First-principles data

cubic (NH4)2RuCl6 (space group Fm-3m) | r2SCAN+rVV10 | cell volume per atom: 13.5 A^3/atom
monoclinic V5Mo5Cr2 (space group C2/m) | r²SCAN | net magnetization: 0.00 Bohr magnetons per atom
Sr2Ir3PtSn4 (space group P-4m2) | r²SCAN | average volume of strontium atoms by Bader partitioning: 18.6 Å³ | average volume of iridium atoms by Bader partitioning: 27.2 Å³ | average volume of platinum atoms by Bader partitioning: 24.9 Å³ | average volume of tin atoms by Bader partitioning: 20.3 Å³
cubic BaSnF6 (space group Fm-3m) | HSE | calculated smallest valence-to-conduction band separation at the same k-point: 8.17 eV | calculated E_g (with SOC): 8.16 eV | calculated lowest direct bandgap including spin-orbit interaction: 8.16 eV
orthorhombic Pd2CrSe2 (space group Ibam) | r²SCAN | n(Pd 4d) per atom summed over filled states: 9.2 | occupied Pd 4d band center relative to the Fermi level: -2.58 eV | n(Cr 3d) per atom summed over filled states: 5.0 | occupied Cr 3d band center relative to the Fermi level: -2.16 eV | n(Se 4p) per atom summed over filled states: 4.4 | occupied Se 4p band center relative to the Fermi level: -4.23 eV
tetragonal La4Sb2N (space group I4/mmm) | r2SCAN+rVV10 | calculated bandgap energy: 0.00 eV
cubic LaScZnGa (space group F-43m) | r²SCAN | first-neighbor distance r(La–Ga): 3.09 Å | first-neighbor distance r(La–Zn): 3.09 Å | first-neighbor distance r(Sc–Zn): 3.09 Å
monoclinic Mg2IrSn2 (space group C2/m) | r²SCAN | formation energy from the elements: -0.29 eV/atom